DFT results

HSE06-D3(BJ)//r2SCAN+rVV10 predicts that the etch step *TiBr + HBr(g) → *TiBr-Br + H (on 1 O) (HBr splitting its H-Br bond; once the site has reacted with 1 HBr) on bare rutile TiO2(110) (1.15 nm² cell) (remark: not checked against measurements; sensitive to the slab's thickness) has an adsorption energy of the reactant in the initial state, negative when bound of -0.40 eV.
rev-vdW-DF2//r2SCAN+rVV10 gives the reaction Si2H6(g) → Si2H5* + H* (dissociative adsorption) at the two atoms of one dimer (bare Ge and bare Ge) on chlorine-passivated (2×1) reconstruction of the germanium (001) surface, outside the reaction site (2.56 nm² cell) (remark: not checked against measurements) a ΔE_ads before reaction (negative if bound) of -0.86 eV and an E(product) − E(separated reactants) of -1.39 eV.
HSE06-D3(BJ)//r2SCAN+rVV10 predicts that the etch step (*Si)2SiF2 + H2O(g) → (*Si)SiF2(OH) + *SiH (H2O breaking the Si-Si back bond; once the site has reacted with 1 HF) on Si(111):H with one H per top Si (1.15 nm² cell) (remark: not checked against measurements) has an adsorption energy of the reactant in the initial state, negative when bound of -0.20 eV and an energy of the product relative to the separated reactants of -0.63 eV.
HSE06-D3(BJ)//r2SCAN+rVV10 with a ωB97M-V cluster correction gives the etch step (*O)3SiF + CF2(g) → (*O)2SiF-CF2-*O (CF2 inserting into the Si-O back bond) on a-SiO2 with 4.1 surface OH sites per nm² (at a site with one Si that starts bonded to F at 1.56, O at 1.61, O at 1.62 and O at 1.63 Å, whose 1.61 Å bond breaks, 1.45 nm² cell) (remark: not checked against measurements; one patch of a glass that a learned potential made; one site of one small amorphous model; the surface is metastable, as it has a lower form) an energy of adsorption before reaction (negative = favourable) of -0.38 eV and an energy change on forming the product from the separated reactants of -0.44 eV.
HSE06-D3(BJ)//r2SCAN+rVV10 predicts that the reaction C2H4(g) → C2H4* (addition to dangling bonds; one C atom bonds to each site) at the two atoms of one dimer (bare Ge and bare Ge) on chlorine-passivated (2×1) reconstruction of the silicon (001) surface, outside the reaction site (2.36 nm² cell) (remark: not checked against measurements) has a ΔE_ads before reaction (negative if bound) of -1.02 eV and an E(product) − E(separated reactants) of -1.81 eV.
r2SCAN+rVV10 gives the reaction HfCl4 → HfCl3* + Cl* (dissociative adsorption) on unpassivated Cu2O(111) surface (1.24 nm² cell) (remark: not checked against measurements; the reference surface relaxed to a lower form) a ΔE_ads before reaction (negative if bound) of -3.33 eV and an E(product) − E(separated reactants) of -3.31 eV.
rev-vdW-DF2//r2SCAN+rVV10 predicts that the ligand transfer F* + BCl3 → Cl* + BFCl2, which hands Cl to a top Zr atom (originally bonded to 6 F) on β-ZrF4(-111) (1.80 nm² cell) (remark: not checked against measurements) has an adsorption energy of the reactant in the initial state, negative when bound of -0.39 eV, a net reaction energy including product desorption, relative to the separated reactants of -0.26 eV, an E(adsorbed products) − E(separated reactants) of -0.59 eV and an energy of the desorbed gaseous product relative to its adsorbed state of 0.33 eV.
rev-vdW-DF2//r2SCAN+rVV10 predicts that the reaction H2O(g) + H* → OH* + H2(g) (exchange with a surface group; the molecule's H atom bonds to the surface group's H atom, and the rest of the molecule stays on the surface) at a surface Ga atom on otherwise clean GaN(11-20) (1.14 nm² cell) (remark: not checked against measurements) has a pre-reaction adsorption energy (negative = energetically favorable) of -1.61 eV, an energy of the separated products relative to the separated reactants of -0.57 eV, an energy change on going from infinitely separated reactants to surface-bound products, before any desorb of -0.66 eV and an energy change on desorption of the product molecule (adsorbed → gas) of 0.09 eV.
rev-vdW-DF2//r2SCAN+rVV10 predicts that the etch step *Hf + *OH + HF(g) → *Hf-F + H2O(g) (HF turning OH into H2O) on aminated (001) monoclinic HfO2 covered by 3.8 bridging NH2 and 3.8 bridging OH per square nanometre (1.06 nm² cell) (remark: not checked against measurements; the surface is metastable, as it has a lower form) has an adsorption energy of the reactant in the initial state, negative when bound of -0.39 eV.
RPBE//r2SCAN+rVV10 gives the reaction O-H* + Hf(NEtMe)4 → O-Hf(NEtMe)3* + HNEtMe (first ligand exchange) on hydroxylated monoclinic ZrO2(001), with 7.5 bridging OH per nm² (1.07 nm² cell) (remark: not checked against measurements) a pre-reaction adsorption energy (negative = energetically favorable) of 1.81 eV, an energy of the separated products relative to the separated reactants of 0.64 eV, an E_rxn at the preferred site among those considered (non-interacting reactants to non-interacting products) of -0.04 eV, an energy change on going from infinitely separated reactants to surface-bound products, before any desorb of 1.44 eV and an energy change on desorption of the product molecule (adsorbed → gas) of -0.80 eV.